Calculated properties

## C₁₀H₈Br₂Cl₂N₂Pd (P1̄, #2), at 1 GPa
r²SCAN+D3(BJ) results
remark: doubtful
hole effective mass (harmonic mean over directions): 3.245 m_0

## CdZn₃SSe₃ (Cm, #8)
PBEsol results
hole effective mass (harmonic mean over directions): 0.240 m_0

## C₂₀H₁₆Cl₄Cu₄P₄ (P1̄, #2)
r²SCAN+rVV10 results
remark: doubtful
hole effective mass (harmonic mean over directions): 5.773 m_0

## Ga₅Al₃TeSe₇ (P3m1, #156)
rev-vdW-DF2 results
hole effective mass (harmonic mean over directions): 0.268 m_0